First-principles data

We ran r2SCAN+rVV10 on the reaction O(g) → O(surface) on Nb(110) surface carrying 3.3 adsorbed oxygen atoms per nm², with no termination before adsorption (0.92 nm² supercell) (remark: this method missed its lab check) and found that its mean reaction energy (from zero up to this coverage) is -8.09 eV.
When the reaction 1/2 F2(g) → F(surface) on F-covered GaAs(110) at a coverage of 3.0 F atoms/nm², starting from the clean surface (1.35 nm² supercell) is calculated with rev-vdW-DF2//r2SCAN+rVV10 (remark: r2SCAN+rVV10 missed its lab check on metals; a rebuilt layer, which a real surface needn't reach), the mean reaction energy (from zero up to this coverage) is -3.44 eV and the mean reaction energy (from 1.5 per nm² up to this coverage) is -3.77 eV.
We ran RPBE//r2SCAN+rVV10 on the reaction F(g) → F(surface) on Ag(111) surface carrying 10.4 adsorbed fluorine atoms per nm², with no termination before adsorption (0.86 nm² supercell) (remark: r2SCAN+rVV10 missed its lab check; a rebuilt layer, which a real surface needn't reach) and found that its mean reaction energy (from zero up to this coverage) is -2.97 eV.
When the reaction H(g) → H(surface) on initially bare β-Si3N4(10-10), after adsorbing 9.1 H per nm² (1.32 nm² cell) is calculated with r2SCAN+rVV10 (remark: not checked against measurements; a rebuilt layer, which a real surface needn't reach), the mean reaction energy (from zero up to this coverage) is -3.90 eV.
We ran r2SCAN+rVV10 on the reaction HCl(g) → HCl(surface, split or whole) on initially clean anatase TiO<sub>2</sub>(001) after adsorption of 7.0 HCl/nm² (1.28 nm² supercell) (remark: not checked against measurements; a rebuilt layer, which a real surface needn't reach; the starting surface has a lower form) and found that its mean reaction energy (from zero up to this coverage) is -1.29 eV and its mean reaction energy (from 5.5 per nm² up to this coverage) is -0.40 eV.
We ran RPBE//r2SCAN+rVV10 on the reaction I(g) → I(surface) on Ru(0001) surface carrying 4.0 adsorbed iodine atoms per nm², with no termination before adsorption (0.76 nm² supercell) (remark: r2SCAN+rVV10 missed its lab check) and found that its mean reaction energy (from zero up to this coverage) is -2.85 eV.
We ran HSE06//r2SCAN+rVV10 on the reaction H2O(g) → O(surface) + H2(g) on Ge(111) with 1 ML on-top Cl (one per top Ge) and 0.8 O/nm² adsorbed (1.25 nm² supercell) (remark: r2SCAN+rVV10 missed its lab check on metals; a rebuilt layer, which a real surface needn't reach) and found that its mean reaction energy (from zero up to this coverage) is 1.31 eV.
We ran r2SCAN+rVV10 on the reaction H2O(g) → O(surface) + H2(g) on 4H-SiC(000-1) surface with every top C atom bearing one H, once 2.0 O/nm² have been adsorbed (0.98 nm² supercell) (remark: this method missed its lab check on metals; a rebuilt layer, which a real surface needn't reach; on the hexagonally stacked one of this polytype's two terraces) and found that its mean reaction energy (from zero up to this coverage) is 0.37 eV.